DFT results

- PbSe(110) covered by CaTiO₃(100): r²SCAN+rVV10 with HSE06 band edges (remark: this method missed its lab check) CBO (CaTiO₃ relative to PbSe) 0.62 eV
- TlCl(110) covered by AgInSe₂(101): r²SCAN+rVV10 with HSE06 band edges (remark: this method missed its lab check) CBO (AgInSe₂ relative to TlCl) -0.35 eV
- R-3m Bi2GeTe4(0001) on P-1 HfZrO4(001) [baddeleyite (001)]: r²SCAN+rVV10 with HSE06 band edges (remark: this method missed its lab check) CBO (Bi₂GeTe₄ relative to HfZrO₄) -2.38 eV
- AlInP₂(001) [zincblende (100)] covered by MgSiAs₂(001), lattice match 3: r²SCAN+rVV10 with dielectric-dependent hybrid r²SCAN band edges (remark: not checked against measurements) CBO (MgSiAs₂ relative to AlInP₂) -0.07 eV